| formula | space group | case | method | remark | result |
|---|---|---|---|---|---|
| unsupported orthorhombic GeO2(100) film (α-PbO2 type, Pbcn, 6 cation layers) | - | indexed with a = 4.3 Å, b = 5.3 Å, c = 4.8 Å, coverage of 1 HF per 25 Å² on each surface | PBEsol on r2SCAN+rVV10 geometries | not checked against measurements; sensitive to the arrangement of H | magnitude of the difference between its faces' vacuum levels 0.00 eV |
| lone Pd ad-atom on Pt(111) | - | - | RPBE | the same calculation in r2SCAN+rVV10 missed its lab check on metal adatoms | adsorption energy from the free atom (negative if bound) -2.677 eV |
| bixbyite In2O3 | - | C on the O site complexed with H in an interstitial position, charge 0, spin 1/2, about C1 symmetry, nucleus: O with 4 In at 2.18 to 2.25 Å and 1 H at 2.19 Å, 2.83 Å from the atom with the most spin | HSE06 | this charge is never the stable one | isotropic ¹⁷O hyperfine coupling a -14.6 MHz; axial ¹⁷O hyperfine coupling b (A∥ = a + 2b) -5.87 MHz; quadrupole coupling eQVzz/h of ¹⁷O 1.38 MHz; field-gradient asymmetry η 0.25; net spin on the atom (in its Voronoi cell) 0.033 electrons; net s spin on the atom (in its PAW sphere) 0.002 electrons |
| RuAl | Pm-3m | free-standing 4.01 nm thick (110) film, 19 atomic layers, 300 K, current along [001] | PBEsol on rescaled r2SCAN geometries | not checked against measurements; a slightly lower magnetic state may exist | ballistic conductance per width (Fermi level shifted by -0.2 eV) 65.2 G₀/nm; ballistic conductance per width (Fermi level shifted by -0.1 eV) 65.6 G₀/nm; ballistic conductance per width (Fermi level shifted by +0.1 eV) 58.5 G₀/nm; ballistic conductance per width (Fermi level shifted by +0.2 eV) 52.1 G₀/nm |
| a-Ru60Mo15N25 | - | liquid-quenched, without atomic vibrations | r2SCAN + Kubo-Greenwood on PBEsol geometries | this method missed its lab check on glasses; a learned potential made the glass | residual resistivity 136 μΩ cm |
| monoclinic ZrO2 | P21/c | Cl on the O site complexed with La on the Zr site, charge -1, spin 1/2, on the O site with 3 Zr at a mean 2.09 Å, about C1 symmetry, nucleus: Cl with 2 Zr at 2.46 to 2.49 Å, 2 O at 2.60 to 2.67 Å and 1 La at 2.78 Å, part of the defect, 2.49 Å from the atom with the most spin | HSE06 | the isotropic part lacks core polarization; in a test radical the isotropic part was over 25% off the all-electron value | principal ³⁵Cl hyperfine value (smallest in size) -1.91 MHz; principal ³⁵Cl hyperfine value (middle in size) -2.45 MHz; principal ³⁵Cl hyperfine value (largest in size) -3.33 MHz |
| a-GeSe | - | reaction Ge-Se + NH3 → Ge-NH2 + H-Se of one molecule with one Ge-Se bond, at the bond with the most stable TS found | r2SCAN+rVV10 | barely checked against measurements; a learned potential made the glass; probably about 0.2 eV too low, to judge by coupled cluster on molecules | activation barrier (from the molecule's lowest state beside the bond) 1.40 eV |
| amorphous Ga2O3 | - | O atom (bonded to 3 Ga; 3.45 Å from the defect) (the higher in coupling of 2 such) at an O vacancy with one H 2.4 Å away (charge -1; as H on metal; the missing O was bonded to 4 Ga; the metals nearest to the vacant site are Ga at 1.2 Å, Ga at 1.5 Å, Ga at 3.2 Å, Ga at 3.4 Å and Ga at 3.4 Å) | HSE06 on r2SCAN geometries | such values missed their lab check; a learned potential made the glass; metals trap two of the electrons | quadrupole coupling C_Q of ¹⁷O 5.08 MHz |
| wurtzite AlN | P63mc | Be on Al's site next to S on N's site, in its lowest form at each charge | HSE06 | not checked against measurements | transition level above the valence band top at a hydrostatic volume change of -1.5% (+1/0) 0.243 eV; transition level above the valence band top at a hydrostatic volume change of +1.5% (+1/0) 0.358 eV; transition level above the valence band top at -2% biaxial strain in the (001) plane (+1/0) 0.354 eV; transition level above the valence band top at +2% biaxial strain in the (001) plane (+1/0) 0.216 eV; transition level above the valence band top at -1% strain under uniaxial stress along [100] in the most favourable orientation (+1/0) 0.320 eV; transition level above the valence band top at +1% strain under uniaxial stress along [100] in the most favourable orientation (+1/0) 0.286 eV |
| HfZrO4 | Pc | La on Hf's site next to W on Hf's site, polar orthorhombic phase, Hf and Zr in alternate (001) planes, charge +1 | r²SCAN | such values missed their lab check, which had only other elements | initial-state Zr 3d binding-energy shift from the perfect crystal (one atom 4.6 Å from the defect's centre) 0.23 eV |
| Ru | P63/mmc | under (10-11)[-12-10] shear, all other stress components relaxed | r²SCAN | past the first instability in r2SCAN | stiffness of the softest long-wavelength acoustic wave (at 14% shear strain) 88.8 GPa; stiffness of the softest long-wavelength acoustic wave (at 17.5% shear strain) 36.2 GPa |
| rutile MgF2 | - | Se on the F site, Δμi = 0 for all elements, relative to the elemental phases | r2SCAN with HSE06 band edges | not checked against measurements | formation energy with Fermi level in mid gap 8.22 eV; most stable charge with Fermi level in mid gap 0.00 e |
| (100) surface of Si0.5Ge0.5 whose dimers each carry OH on silicon and H on germanium, on alternate sides of the row | - | etch step (*Ge)2(*GeH)Si(OH) + HF(g) → (*Ge)2SiF(OH) + *GeH2 (HF breaking the Si-Ge dimer bond), site: Si, initial bonds: O 1.66 Å, Ge 2.39 Å, Ge 2.39 Å, Ge 2.46 Å, bond broken: 2.46 Å, cell area: 1.22 nm² | transition-state theory on HSE06-D3(BJ)//r2SCAN+rVV10 | r2SCAN+rVV10 missed its lab check on barriers; one random arrangement of the alloy | log10 of the rate of crossing the barrier in s⁻¹ (from the gas at 1 Torr, per free site, 25 °C) -15.6; log10 of the rate of crossing the barrier in s⁻¹ (from the gas at 1 Torr, per free site, 250 °C) -7.7; log10 of the rate of crossing the barrier in s⁻¹ (from the gas at 1 Torr, per free site, 600 °C) -3.4; log10 of the rate constant of crossing the barrier in s⁻¹ (from the adsorbed state, 25 °C) -14.2; log10 of the rate constant of crossing the barrier in s⁻¹ (from the adsorbed state, 250 °C) -2.4; log10 of the rate constant of crossing the barrier in s⁻¹ (from the adsorbed state, 600 °C) 3.9 |
| the aqueous reaction H2O + Cd(OH)(TeH)(H2O)2 → Cd(OH)2(H2O)2 + TeH2 | - | undissociated molecules at 1 mol/L in pure water, no explicit solvent | ωB97M-V/C-PCM//B3LYP-D4 | checked against only a few measurements | Gibbs energy of reaction at 25 °C 108.7 kJ/mol |
| O(2×1)/W(110) with threefold-hollow adsorption at θ_O = 0.5 | - | O atom (in CO; bonded to C) of reacted Mo(CO)6 (split into C5MoO5 (on O) and CO (on W)), θ = 0.88 nm⁻² | r2SCAN on r2SCAN+rVV10 geometries | other products may be lower | Bader charge of O (ground state) -1.13 e; Bader charge of O (with the core hole, counting its charge) -0.74 e; adsorbate's gain of Bader electrons with the core hole (which overstates the charge transfer) 1.00 |
| InAl3P4 | P-43m | Si in an interstitial position, alloy with an ordered atomic arrangement | r²SCAN | the spin is unsure; a lower state may be missing | unpaired electrons (charge +2) 0.0; unpaired electrons (charge -1) 1; unpaired electrons (charge -2) 0.0; local moment on the Si atom (charge -1, in its PAW sphere) 0.01 μB |